r2SCAN run on MoP (space group P6̄m2), rhenium diffusing interstitially finished: Q_B(Re, TS) from Bader charge analysis = 0.14 e, μ(Re) at the transition state = 0 μ_B, saddle-point relaxation volume = 26.6 Å^3, closest Re-P contact in the saddle-point configuration = 2.21 Å, closest Re-Mo contact in the saddle-point configuration = 2.24 Å
r2SCAN+rVV10 run on single Re atom on free-standing ML h-BN with an N-rich 5-7 tilt grain boundary (N-N bonds, misorientation 21.8°), landing site when arriving from above finished: Bader effective charge of Re, positive for electron loss = 0.04 e, site-projected moment of Re (Hirshfeld scheme) = 4.91 μ_B, total magnetisation = 5 μ_B, r_min(Re–N) = 3.19 Å, r_min(Re–B) = 3.49 Å
r2SCAN run on PtAl2 (space group Fm-3m), Re on Al's site finished: QTAIM atomic charge q(Re) = 0.21 e, μ(Re) = 0 μ_B, relaxation volume = 0.3 Å^3, shortest rhenium-platinum distance = 2.55 Å, shortest rhenium-aluminum distance = 2.94 Å
r2SCAN run on Ni₂Si (space group Pnma), rhenium diffusing interstitially, cell setting with b < a < c finished: net atomic charge of Re from Bader analysis, lowest-energy state = -0.26 e, m_Re, lowest-energy state = 0 μ_B, ground-state relaxation volume = 22.9 Å^3, shortest Re–Si interatomic distance in the most stable configuration = 2.41 Å, shortest Re–Ni interatomic distance in the most stable configuration = 2.64 Å
r2SCAN run on IrSi (space group Pnma), rhenium diffusing by the vacancy mechanism, Ir-substitutional, in a pair with V_Ir, axes chosen so that c > a > b finished: Q_B(Re, TS) from Bader charge analysis = -0.85 e, μ(Re) at the transition state = 0 μ_B, saddle-point relaxation volume = 1.6 Å^3, closest Re-Si contact in the saddle-point configuration = 2.25 Å, closest Re-Ir contact in the saddle-point configuration = 2.80 Å
r2SCAN run on TaC (space group Fm3̄m), rhenium diffusing interstitially finished: net atomic charge of Re from Bader analysis, lowest-energy state = 0.37 e, m_Re, lowest-energy state = 0 μ_B, ground-state relaxation volume = 27.0 Å^3, shortest Re–C interatomic distance in the most stable configuration = 1.97 Å, shortest Re–Ta interatomic distance in the most stable configuration = 2.25 Å
r2SCAN run on W2C (space group P-31m), Re migration by the interstitial mechanism finished: Q_B(Re, TS) from Bader charge analysis = -0.12 e, μ(Re) at the transition state = 0 μ_B, saddle-point relaxation volume = 17.2 Å^3, closest Re-C contact in the saddle-point configuration = 2.20 Å, closest Re-W contact in the saddle-point configuration = 2.38 Å
r2SCAN run on amorphous Ru₃₇Ta₃₇N₂₆ with one Ta atom replaced by Re, site average (remark: a learned potential made the glass) finished: Bader effective charge of Re, positive for electron loss = 0.74 e, atomic volume of Re from Bader analysis = 15.6 Å^3, magnetic moment per Re atom = 0 μ_B, shortest Re–X distance (X = any atom) = 2.02 Å